V_O–N complex near the Al2O3/GaN(0001) interface, a-Al2O3/GaN(000-1) N-face, interface 2, 1.1 Å into the a-Al2O3
functional: HISS
remark: one site in one model; the defect moves or rebonds away from this site; not checked against measurements
binding energy of N relative to a free N atom (positive if bound), charge state 0 before and after binding: 6.08 eV
binding energy of N relative to a free N atom (positive if bound), charge state -1 before and after binding: 8.01 eV
E_b vs. free N atom (E_F = E_v + E_g/2 in GaN, > 0 if bound): 6.08 eV
E_bind(N) (isolated-atom reference, exothermic positive, E_F = E_CBM of GaN): 7.80 eV

amorphous ternary oxide containing indium and gallium in a mole ratio of 1 to 5, O atom (bonded to 1 In and 2 Ga; 3.84 Å from the defect) at interstitial H (charge -1; as a hydroxyl; nearest metals Ga at 2.4 Å, Ga at 2.7 Å, In at 2.7 Å, Ga at 2.8 Å and In at 3.2 Å)
functional: DFT-r2SCAN
remark: such values missed their lab check; a learned potential made the glass; it may ionize in a larger cell; metals trap two of the electrons, and in HSE06 such forms are almost never as stable as charge +1
¹⁷O NMR quadrupolar coupling parameter C_Q: 4.56 MHz
quadrupolar asymmetry: 0.51

Ti2AlC (space group P63/mmc), V_Ti–Ar complex, Ar with 5 Ti and 7 Al neighbors, one Al leaving its site to form the antisite Al_Ti
functional: DFT-r2SCAN
lowest of the three local vibrational mode energies of Ar (host atoms fixed): 19 meV
intermediate ħω of the three localized Ar modes in a rigid host lattice: 20 meV
highest vibrational mode energy ħω of Ar (host atoms fixed): 23 meV

amorphous In-Zn oxide (In:Zn = 1:1), O atom (bonded to 2 In and 2 Zn; 3.35 Å from the defect) at an O vacancy holding one H (charge -1; as H on metal; the missing O was bonded to 1 In and 2 Zn; nearest metals Zn at 1.7 Å, Zn at 1.9 Å, In at 2.1 Å, Zn at 3.3 Å and Zn at 3.5 Å)
functional: HSE06 on r²SCAN geometries
remark: such values missed their lab check; a learned potential made the glass; it may ionize in a larger cell; metals trap two of the electrons, and in HSE06 such forms are almost never as stable as charge +1
¹⁷O NMR quadrupolar coupling parameter C_Q: -2.68 MHz